Calculated properties

orthorhombic Hf₂MgO₅ (Cmcm) by r²SCAN => density 7.315 g/cm³, mean distance to the nearest neighbour 2.008 Å, lattice constant a 3.939 Å, lattice constant b 10.26 Å, lattice constant c 10.36 Å, mean distance from Hf to its 6 nearest neighbours 2.082 Å
CoNiCu4 (R-3m) by r²SCAN => density of states within about 0.2 eV of the Fermi level 0.477 states/eV per atom, spin polarisation near the Fermi level -10.14 %, largest spin moment on one atom 1.889 μB
rhombohedral GaTi₂N(11-20) (R3m), film thickness 4.4 Å by HSE06 => computed band gap 0.00 eV
Sr2Pd3AgBi4 (P-4m2), neutral Sr vacancy, 30-atom cell, from the pure elements by HSE06 (remark: doubtful: it includes the strain energy of another functional's geometry) => formation energy 3.47 eV
tetragonal Al₃Ni₂V (P4/mmm), neutral interstitial N atom, 24-atom supercell, elemental reference states by HSE06 (remark: doubtful: it includes the strain energy of another functional's geometry) => formation energy -1.44 eV
monoclinic Si₅Ge₂CSn₂ (Cm) by PBEsol => density of states within about 0.4 eV of the Fermi level 0.089 states/eV per atom, energy of mixing from Si5Ge3Sn2 and Si5C3Sn2 in the Cm structure 27.97 meV/atom
monoclinic Ni₂Hf₂Si₃ (P2₁/m), As at the Si position (3-fold site), 1 out of 12 by BEEF-vdW (remark: doubtful: it includes the strain energy of another functional's geometry) => substitution energy 0.96 eV
orthorhombic InBiSe₃ (Pnma) by PBEsol+D3(BJ) => computed smallest direct gap 1.369 eV
tetragonal RuTi₂(100) (I4/mmm), film thickness 6.1 Å by vdW-DF-cx => computed band gap 0.00 eV
FeF₂, (001)-cut slab, ca. 10 Å thick by LDA (remark: not the ground state) => ionization potential 5.25 eV
Cu3AsS4 (Pmn21), In substituting for Cu (site 2 of 2), 1 in 12 by MACE-MPA-0 (machine-learned potential) => substitution energy -0.12 eV
tetragonal Ga₂ZnMgSr(100) (I-4m2), film thickness 4.4 Å by MACE-MPA-0 (machine-learned potential) => surface energy 0.71 J/m2